Ba2AlNbO6 (space group P4/mmm); GGA-PBE; density: 6.149 g/cm³; mean distance to the nearest neighbour: 2.152 Å; lattice constant a: 4.043 Å; lattice constant c: 8.103 Å; mean distance from the Ba site to its 12 nearest neighbours: 2.866 Å
Hf2TiMoSi2 (space group P21/m), -1.2% (010) biaxial strain; GGA-PBE; lattice constant a: 6.852 Å; lattice constant b: 3.615 Å; lattice constant c: 8.145 Å; density: 9.167 g/cm³; mean distance to the nearest neighbour: 2.612 Å; shortest distance from Hf to its first shell of neighbours: 2.720 Å
TaNbC2 (space group R-3m); PET-OMat-S (machine-learned potential); energy of formation: -0.59 eV per atom
In2Ga (space group P-62m); r²SCAN (remark: doubtful); density of states within about 0.2 eV of the Fermi level: 0.384 states/eV per atom
NaAsNBr (space group R3m); PET-MAD-S 1.6 (machine-learned potential); elastic constant C11: -230.8 GPa; elastic constant C12: 388.7 GPa; elastic constant C13: 32.41 GPa; elastic constant C33: 101.9 GPa; elastic constant C44: 33.05 GPa
PtCu (space group P-6m2); GGA-PBEsol; volume: 13.4 Å³ per atom
InAlSb2 (space group P3m1); GGA-PBEsol; elastic constant C33: 97.64 GPa; elastic constant C44: 19.26 GPa; Poisson's ratio (Hill average): 0.284; Vickers hardness (empirical estimate): 3.632 GPa; longitudinal speed of sound in a polycrystal: 3.987 km/s; transverse speed of sound in a polycrystal: 2.188 km/s
ScTaZnAs (space group Pmmn); PET-OMAD-S (machine-learned potential); volume: 18.2 Å³ per atom
TeSe11 (space group C2), -1.2% (001) biaxial strain; PBE+D3(BJ); lattice constant a: 13.98 Å; lattice constant b: 8.042 Å; lattice constant c: 5.245 Å; density: 5.611 g/cm³; mean distance to the nearest neighbour: 2.470 Å; shortest distance from Se to its first shell of neighbours: 2.443 Å
Ni2GeSi (space group Pmn21), -1% (001) biaxial strain; PET-OMat-S (machine-learned potential); volume: 12.8 Å³ per atom
PbCd2Te3 (space group P3m1); GGA-PBEsol; volume: 37.8 Å³ per atom
Ba2ZnWO6 (space group Fm-3m), -2.4% uniaxial strain along [110]; GGA-PBEsol; density: 7.849 g/cm³; mean distance to the nearest neighbour: 2.115 Å; shortest distance from O to its first shell of neighbours: 1.924 Å; longest distance from O to its first shell of neighbours: 2.167 Å; mean transverse strain: 0.766 %